[DFT-r2SCAN] MoN2 in #194: C33 = 1001 GPa, C44 = 217.7 GPa, Poisson's ratio (Voigt–Reuss–Hill average) = 0.244, longitudinal wave velocity of the polycrystalline aggregate = 9.393 km/s, transverse wave speed cT in a polycrystalline solid = 5.468 km/s, Debye temperature derived from elastic moduli = 853.7 K